Calculated properties

F on O's site in amorphous In-Zn oxide (In:Zn = 1:5) (at an O site originally bonded to Zn at 1.94 Å, In at 2.09 Å, In at 2.25 Å, Fermi level at the conduction band minimum, against ½F2 and ½O2) was studied in DFT-r2SCAN (remark: a learned potential made the glass; not checked against measurements; one site in one model; may include the glass's own relaxation), where its formation energy (charge +1) equals -1.67 eV.
Within vdW-DF2, adsorbed CF on clean TiN(100) (coverage 0.86 per nm², reacted: split into C (on N and Ti) and F (on Ti), 1 C-F bond opened) (remark: the same calculation in r2SCAN+rVV10 missed its lab check; other products may be lower) is found to have a reactive adsorption energy from the gas (negative if exothermic) of -4.79 eV.
ML Bi₂Se₃ atop polar ML α-In₂Se₃ ((1×1)/(1×1) heterostructure, polar layer lattice-matched by strain, upon switching its polarization from away from to toward Bi₂Se₃) was studied in rev-vdW-DF2 with spin-orbit coupling (remark: not checked against measurements; rough, as the gap is nearly or fully closed), where its change in the mean electrostatic potential at Bi2Se3's atoms relative to the polar layer's equals 0.870 V.
Within r2SCAN+rVV10 with HSE06 band edges, Na replacing As (Na_{As}) in alpha-diarsenic tritelluride (space group C2/m) (4i Wyckoff site, 3 Te neighbours, mean distance 2.66 Å, most favourable growth conditions, Δμ_Na = -1.83 eV and Δμ_As = 0 eV relative to the elemental phases) (remark: a lower state may be missing; not converged with the cell's size; the defect may not keep this charge in a larger cell; not checked against measurements) is found to have a formation energy with Fermi level at valence band top (charge +1) of 1.12 eV.
Within ωB97M(2)//PBE0-D3(BJ), the gas-phase reaction GaEt3(py) → GaEt3 + pyridine (py: pyridine) (remark: this method missed its lab check) is found to have a bond dissociation enthalpy at 298 K of 84.0 kJ/mol.
the coincidence interface of B20 CoSi(001) with Ti-terminated TiN(111) (matched at 6:15 surface cells, rotated by 0°, TiN strained by 1.5% and -2.4%) was studied in DFT-r2SCAN (remark: an idealized interface; the interface was relaxed in a higher electronic state), where its shortest Co-N distance across the interface equals 3.25 Å, its shortest Co-Ti distance across the interface equals 2.31 Å, its shortest Si-N distance across the interface equals 3.25 Å and its shortest Si-Ti distance across the interface equals 2.39 Å.
An N atom (in C6H19BHfN3O2; bonded to 2 C and Hf; one of 3 alike) of the adsorbed product of the step B-O-H* + Hf(NMe2)4 → B-O-Hf(NMe2)3* + HNMe2 (earlier: BCl3 binds at O-H and loses Cl as HCl, then H2O replaces the grafted group's Cl with OH, releasing HCl (twice)) on α-cristobalite SiO2(101) with 4.9 single silanols per nm² (coverage 0.61 per nm²) was studied in PBEsol ΔSCF on r2SCAN+rVV10 geometries (remark: its lab check passed, but had no case like this; the product may have lower forms), where its core-level N 1s binding energy (from the vacuum level of the adsorbate-free surface, calibrated to one measured line) equals 403.11 eV.
The reaction [C6H4N3]* + MoCl5 → Cl* + [C6H4N3]MoCl4 at a full inhibitor layer of benzotriazole (bound by benzotriazole + OH* → C6H4N3* + H2O; 3.6 per nm²), less one molecule per cell, on a-Al₂O₃ (7.2 OH/nm²) (1.11 nm² slab cell, gas phase at 10 Pa) was studied in transition-state theory on r2SCAN+rVV10 (remark: not checked against measurements; from a constrained structure, not a true saddle; one patch of a glass that a learned potential made; the slab has a lower form; the true top may be higher; with estimated vibrations), where its log10 of the prefactor of the reaction from the adsorbed state in s⁻¹ (400 °C) equals 13.2 and its log10 of the rate constant of the reaction from the adsorbed state in s⁻¹ (400 °C) equals 1.0.